{"compound": "FeMoSc", "space_group": "Imma, #74", "method": "DFT (PBEsol)", "density of states within about 0.2 eV of the Fermi level [states/eV per atom]": 0.835, "spin polarisation near the Fermi level [%]": -13.83, "largest spin moment on one atom [μB]": 0.975}
{"compound": "MnTa₄", "space_group": "I4/m, #87", "method": "AM05", "density of states within about 0.2 eV of the Fermi level [states/eV per atom]": 0.836}
{"compound": "Fe₂NpSi₂", "space_group": "I4/mmm, #139", "method": "MVS", "remark": "doubtful", "density of states within about 0.2 eV of the Fermi level [states/eV per atom]": 0.834, "spin polarisation near the Fermi level [%]": -48.48, "largest spin moment on one atom [μB]": 3.304}
{"compound": "Pb₃Ir₄FeLa₂", "space_group": "P-4m2, #115", "method": "mBEEF", "density of states within about 0.2 eV of the Fermi level [states/eV per atom]": 0.735, "spin polarisation near the Fermi level [%]": -31.16, "largest spin moment on one atom [μB]": 3.119}
{"compound": "RhFeLa₂Ge₄", "space_group": "Amm2, #38", "system": "biaxial ε∥ = -0.75%, (010) plane", "method": "DFT (r2SCAN)", "remark": "doubtful: the average over energy may be far from the value at the Fermi level itself, and can even change the other way", "density of states within about 0.2 eV of the Fermi level [states/eV per atom]": 0.397}
{"compound": "Pb2CrReO6", "space_group": "Fm-3m", "method": "DFT (r2SCAN)", "remark": "doubtful", "density of states within about 0.2 eV of the Fermi level [states/eV per atom]": 0.254, "spin polarisation near the Fermi level [%]": -100, "largest spin moment on one atom [μB]": 2.597}
{"compound": "La₄Mg₃Ge", "space_group": "P4/mmm, #123", "system": "biaxial ε∥ = +0.5%, (110) plane", "method": "DFT (r2SCAN)", "density of states within about 0.2 eV of the Fermi level [states/eV per atom]": 0.943, "energy relative to the unstrained cell [meV/atom]": 0.359, "mean in-plane stress, positive in tension [GPa]": 0.415}
{"compound": "cubic perovskite VPbO₃", "system": "in the unit cell of BaVO₃", "method": "DFT (r2SCAN)", "density of states within about 0.2 eV of the Fermi level [states/eV per atom]": 0.339, "spin polarisation near the Fermi level [%]": 99.99, "largest spin moment on one atom [μB]": 1.092}
{"compound": "Co₃Fe₂", "space_group": "R-3m, #166", "method": "DFT (r2SCAN)", "density of states within about 0.2 eV of the Fermi level [states/eV per atom]": 0.525, "spin polarisation near the Fermi level [%]": -53.09, "largest spin moment on one atom [μB]": 2.924}
{"compound": "FeHf₃", "space_group": "P4/mmm, #123", "method": "LAK", "density of states within about 0.2 eV of the Fermi level [states/eV per atom]": 0.932, "mean Fermi velocity [10⁵ m/s]": 3.168, "spin polarisation near the Fermi level [%]": -2.77, "largest spin moment on one atom [μB]": 1.578}
{"compound": "Sr2FeTaO6", "space_group": "P4/mmm", "system": "+1% biaxial strain in the (001) plane", "method": "v2-sregTM", "density of states within about 0.2 eV of the Fermi level [states/eV per atom]": 0.231, "spin polarisation near the Fermi level [%]": -49.94, "largest spin moment on one atom [μB]": 3.681}
{"compound": "W", "space_group": "Im-3m, #229", "system": "-2.25% uniaxial deformation along [111], cell otherwise fixed", "method": "rSCAN", "density of states within about 0.2 eV of the Fermi level [states/eV per atom]": 0.440, "mean Fermi velocity [10⁵ m/s]": 8.397}
{"compound": "Ir₃Co₄Ru", "space_group": "Pmmm, #47", "method": "MS0", "density of states within about 0.2 eV of the Fermi level [states/eV per atom]": 0.958, "spin polarisation near the Fermi level [%]": 1.29, "largest spin moment on one atom [μB]": 1.322}
{"compound": "AlRh₂W", "space_group": "P4/mmm, #123", "method": "mTASK", "density of states within about 0.2 eV of the Fermi level [states/eV per atom]": 0.243, "mean Fermi velocity [10⁵ m/s]": 7.430}
{"compound": "Zn₄AuCdBa₂", "space_group": "Pm, #6", "system": "in the unit cell of Ca₂CdAuZn₄", "method": "DFT (r2SCAN)", "density of states within about 0.2 eV of the Fermi level [states/eV per atom]": 0.486}
{"compound": "Sr2WO4", "space_group": "I4/mmm", "system": "+3% biaxial strain in the (100) plane", "method": "DFT (r2SCAN)", "density of states within about 0.2 eV of the Fermi level [states/eV per atom]": 0.297, "energy relative to the unstrained cell [meV/atom]": 16.48, "mean in-plane stress, positive in tension [GPa]": 6.062}